Crystal, Space group, Case, Theory, Workfunction [eV]
HfTi₂, "P6̄m2, No. 187", "(112̄0) face, thickness t = 11.6 Å", PW91, 3.78
Ni₃CuSn₂, "P6̄m2, No. 187", "(112̄0) face, thickness t = 8.6 Å", r2SCAN meta-GGA, 4.57
MnP-type NiGe, -, "(010) face, thickness t = 6.9 Å", DFT (PBE), 4.56
Cd2SSe, P4/mmm, "(110) surface, 11.0 Å film", DFT (PBEsol), 5.15
WMoSi₄, "Cmmm, No. 65", "(010) face, thickness t = 15.7 Å", DFT (PBEsol), 4.44
Ni3In2Bi2, C2/m, "(110) surface, 7.9 Å film", DFT (PBEsol), 4.03
Hf₂Zr₂Se₃STe₄, -, isolated sheet, DFT (PBEsol), 4.98
BaSnGe₂, "Cmcm, No. 63", "(001) face, thickness t = 10.4 Å", revPBE+D3(BJ), 3.53
Ag₃In, -, "(111) slab, around 10 Å in thickness", DFT (PBEsol), 4.55
Sb2SeTe2, Pm, "(010) surface, 6.3 Å film", DFT (PBE), 4.36
B27 TiSi, -, "(100) face, thickness t = 6.5 Å", DFT (PBE), 2.97
MnP-type ZrTe, "Pnma, No. 62", "(001) face, thickness t = 14.1 Å", DFT-LDA, 3.90